Simulation summary

Within rev-vdW-DF2, the reaction between surface-bound Ti(CH3)Cl3 and Si that leaves Ti(CH3)Cl2 and SiCl adsorbed on a Ti5Si3(0001) surface terminated by both silicon and titanium (remark: the program warned about an electronic state; the barrier may be too low, as DFT didn't follow the whole path) is found to have a Ti-Cl bond length in the transition state (breaking bond) of 3.10 Å, a Cl-Si bond length in the transition state (forming bond) of 2.47 Å, an abs(ν_imag) at the TS, rigid slab of 86 cm⁻¹, a q_Bader(ads) at the TS of -1.24 e and a zero-point energy contribution to the forward activation barrier of -0.06 eV.